Simulation summary

ordered Hg0.4Zn0.5Cd0.1S0.6Te0.4 (No. 8) / DFT-PBEsol / mixing energy relative to Hg2Cd3S3Te2 and Hg2Zn3S3Te2 in the R3m structure: -2.046 meV atom⁻¹